Simulation summary

[hybrid DFT (HSE06)] CaZrV2O8 (I-4m2), (100) surface, 10.5 Å film: mean distance to the nearest neighbour = 1.779 Å, distance between the film's outermost nuclei = 9.605 Å, shortest distance between two atoms = 1.610 Å
[DFT-PBEsol] Na2 Se4 Si1 Zn1(100) surface (I-4), 10.0 Å film: mean distance to the nearest neighbour = 2.434 Å, distance between the film's outermost nuclei = 9.472 Å, shortest distance between two atoms = 2.210 Å
[HSE06+D3] Br6 Cu2 Sn1 (R-3), isolated sheet, 4 layers: mean distance to the nearest neighbour = 2.410 Å, height between the outermost atoms = 22.72 Å, mean spacing of the layers = 6.532 Å
[hybrid DFT (HSE06)] Hg1 S3 Te1 Zn3(11-20) surface (P3m1), 4.0 Å film: mean distance to the nearest neighbour = 2.327 Å, distance between the film's outermost nuclei = 2.878 Å, shortest distance between two atoms = 2.260 Å
[DFT (r2SCAN)] La2 Pt1 Se1(11-20) surface (P63/mmc), 4.1 Å film: mean distance to the nearest neighbour = 2.821 Å, distance between the film's outermost nuclei = 2.257 Å, shortest distance between two atoms = 2.755 Å
[hybrid DFT (HSE06)] CuTa2O6 (Imm2), (100) surface, 8.5 Å film: mean distance to the nearest neighbour = 1.883 Å, distance between the film's outermost nuclei = 8.290 Å, shortest distance between two atoms = 1.805 Å
[DFT (r2SCAN)] LaZnAl (C2/m), (100) surface, 7.6 Å film: mean distance to the nearest neighbour = 2.759 Å, distance between the film's outermost nuclei = 6.510 Å, shortest distance between two atoms = 2.606 Å
[DFT (r2SCAN)] YTi2Co3 (P4/mmm), (110) surface, 8.4 Å film: mean distance to the nearest neighbour = 2.473 Å, distance between the film's outermost nuclei = 7.386 Å, shortest distance between two atoms = 2.316 Å
[hybrid DFT (HSE06)] Cd3 S1 Se1 Te1(10-10) surface (P63mc), 11.3 Å film: mean distance to the nearest neighbour = 2.603 Å, distance between the film's outermost nuclei = 9.825 Å, shortest distance between two atoms = 2.419 Å
[DFT-PBEsol] NdIrP (I41md), (110) surface, 4.3 Å film: mean distance to the nearest neighbour = 2.423 Å, distance between the film's outermost nuclei = 2.946 Å, shortest distance between two atoms = 2.202 Å
[DFT-PBEsol] Mo1 Pt1(110) surface (Pmma), 4.6 Å film: mean distance to the nearest neighbour = 2.522 Å, distance between the film's outermost nuclei = 3.261 Å, shortest distance between two atoms = 2.477 Å
[hybrid DFT (HSE06)] CaZnTeO5 (C2/c), (110) surface, 10.1 Å film: mean distance to the nearest neighbour = 1.942 Å, distance between the film's outermost nuclei = 8.534 Å, shortest distance between two atoms = 1.831 Å
[hybrid DFT (HSE06)] Cs2 Cu2 S1 Se1(010) surface (Amm2), 5.4 Å film: mean distance to the nearest neighbour = 2.584 Å, distance between the film's outermost nuclei = 4.578 Å, shortest distance between two atoms = 2.161 Å
[DFT (r2SCAN)] Ga1 In3 N6 Sc2(100) surface (C2/m), 9.6 Å film: mean distance to the nearest neighbour = 2.097 Å, distance between the film's outermost nuclei = 8.071 Å, shortest distance between two atoms = 1.956 Å
[DFT (r2SCAN)] VW2Si6 (I4/mmm), (110) surface, 4.5 Å film: mean distance to the nearest neighbour = 2.504 Å, distance between the film's outermost nuclei = 2.465 Å, shortest distance between two atoms = 2.466 Å
[DFT (r2SCAN)] SrNiCu2 (R-3m), (11-20) surface, 4.1 Å film: mean distance to the nearest neighbour = 2.465 Å, distance between the film's outermost nuclei = 2.109 Å, shortest distance between two atoms = 2.295 Å
[DFT (r2SCAN)] LaSc2Al2 (P4/mbm), (100) surface, 8.5 Å film: mean distance to the nearest neighbour = 2.965 Å, distance between the film's outermost nuclei = 7.018 Å, shortest distance between two atoms = 2.912 Å
[DFT (r2SCAN)] Ag4 Ca5 Pd1(110) surface (P4/mmm), 5.1 Å film: mean distance to the nearest neighbour = 2.934 Å, distance between the film's outermost nuclei = 2.953 Å, shortest distance between two atoms = 2.820 Å
[DFT (r2SCAN)] ordered Ta1.5Nb1.5Pt(10-10) surface (R32), 6.3 Å film: mean distance to the nearest neighbour = 2.656 Å, distance between the film's outermost nuclei = 4.961 Å, shortest distance between two atoms = 2.617 Å
[DFT (r2SCAN)] Mo1 Nb1 W2(110) surface (Fm-3m), 6.7 Å film: mean distance to the nearest neighbour = 2.701 Å, distance between the film's outermost nuclei = 4.616 Å, shortest distance between two atoms = 2.672 Å
[DFT (r2SCAN)] Bi2 In3 Sr2(100) surface (C2/m), 5.6 Å film: mean distance to the nearest neighbour = 3.104 Å, distance between the film's outermost nuclei = 4.085 Å, shortest distance between two atoms = 2.870 Å
[DFT (r2SCAN)] Ga2 Ru1(001) surface (Fddd), 8.7 Å film: mean distance to the nearest neighbour = 2.551 Å, distance between the film's outermost nuclei = 6.689 Å, shortest distance between two atoms = 2.493 Å
[hybrid DFT (HSE06)] ordered K0.5Li0.5Br(010) surface (Cmcm), 14.5 Å film: mean distance to the nearest neighbour = 2.703 Å, distance between the film's outermost nuclei = 13.09 Å, shortest distance between two atoms = 2.442 Å
[DFT (r2SCAN)] ordered Ba0.5Sr0.5(001) surface (Fd-3m), 9.6 Å film: mean distance to the nearest neighbour = 4.241 Å, distance between the film's outermost nuclei = 7.598 Å, shortest distance between two atoms = 4.154 Å
[hybrid DFT (HSE06)] zinc-blende beryllia(110) surface, 8.1 Å film: mean distance to the nearest neighbour = 1.585 Å, distance between the film's outermost nuclei = 6.651 Å, shortest distance between two atoms = 1.523 Å
[r2SCAN+D3(BJ)] Ni2TeSe3 (R-3m), sheet, 2 layers: mean distance to the nearest neighbour = 2.400 Å, height between the outermost atoms = 8.536 Å, mean spacing of the layers = 5.462 Å
[DFT-PBEsol] AmOCl (P4/nmm), (100) surface, 9.9 Å film: mean distance to the nearest neighbour = 2.475 Å, distance between the film's outermost nuclei = 7.948 Å, shortest distance between two atoms = 2.176 Å
[DFT (r2SCAN)] RuO3 (P6322), (11-20) surface, 4.7 Å film: mean distance to the nearest neighbour = 1.748 Å, distance between the film's outermost nuclei = 5.025 Å, shortest distance between two atoms = 1.670 Å
[DFT-PBEsol] Sr1 Zn2, slab cut parallel to the (10-11) plane, about 14 Å thick, with Ba for the outermost Sr: mean distance to the nearest neighbour = 2.792 Å, height between the outermost atoms = 12.26 Å, distance from a replaced site to the nearest atom of the rest of the film = 3.299 Å
[HSE06+D3] Br1 Rh1 Te1 (P21/m), isolated sheet, 2 layers: mean distance to the nearest neighbour = 2.549 Å, height between the outermost atoms = 12.37 Å, mean spacing of the layers = 7.434 Å
[DFT (r2SCAN)] Mn1 V10(001) surface (C2/m), 14.6 Å film: mean distance to the nearest neighbour = 2.425 Å, distance between the film's outermost nuclei = 13.58 Å, shortest distance between two atoms = 2.142 Å
[DFT-PBEsol] Ag1 Hf1 Zn1, slab cut parallel to the (11-20) plane, about 9 Å thick, with In for the outermost Ag: mean distance to the nearest neighbour = 2.719 Å, height between the outermost atoms = 7.416 Å, distance from a replaced site to the nearest atom of the rest of the film = 2.764 Å